Computed values

At the r2SCAN+D3(BJ) level, a neutral S vacancy (VS) (site 2 of 3) in monoclinic In8Te2Se3S3 (space group Pm, No. 6) (32-atom simulation cell) shows an average nearest-neighbor outward relaxation at the defect site of -0.188 Å and a largest displacement of a host atom of 0.532 Å.
According to DFT (PBEsol), rhombohedral LiVSe2 (space group R3m, No. 160) (remark: without LO-TO splitting) has a highest optical phonon frequency at Γ of 362 cm⁻¹.
At the HSE06 hybrid DFT level, the (010) facet of monoclinic BaAgF6 (space group C2/m, No. 12) (11.5 Å slab) (remark: doubtful: it includes the strain energy of another functional's geometry) shows a surface energy per unit area of 0.14 J m⁻².
According to DFT (PBEsol), the (100) facet of tetragonal Sn5As4P (space group I4/mmm, No. 139) (4.0 Å slab) has a surface energy per unit area of 0.46 J m⁻².
According to rMS-RPBEl, Se incorporated on the S sublattice (SeS) in orthorhombic cobalt sulfarsenide (space group Pmn21, No. 31) (substituted fraction x = 1/8) has a mean density of states in a window of roughly ±0.4 eV centred on EF of 0.100 states/eV per atom.
According to DFT-LDA, the (11-20) facet of hexagonal BaCuSi (space group P-6m2, No. 187) (12.3 Å slab) has a work function of 3.14 eV.
According to DFT (PBEsol), the (100) surface of ScInCrF6 (space group C2) (11.6 Å film) has an ionization energy of 4.88 eV.
According to DFT (PBEsol), the (110) surface of Bi2OSF2 (space group Pmc21) (10.3 Å film) has an E_vac − E_CBM of 4.20 eV.
According to r2SCAN meta-GGA, tetragonal Cs2IrClBr5 (space group I4mm, No. 107) has an a of 7.463 Å, a cell length c of 10.91 Å, a theoretical density of 4.880 g cm⁻³, an average distance from each atom to its closest neighbor of 2.738 Å and an avg. distance from Cs to its 12 NNs of 3.780 Å.
According to HSE06 hybrid DFT, the (110) facet of tetragonal Mg2NbPd3 (space group P4/mmm, No. 123) (8.2 Å slab) has a work function of 4.07 eV.
According to r2SCAN meta-GGA, the (010) facet of monoclinic Ga2AlB2P5 (space group Cm, No. 8) (7.1 Å slab) has an E_vac − E_CBM of 4.44 eV.
At the DFT-LDA level, orthorhombic Sr4Al2InPbBi8 (space group Pmm2, No. 25) (remark: doubtful: it includes the strain energy of another functional's geometry) shows a formation energy from the elements of -0.41 eV atom⁻¹.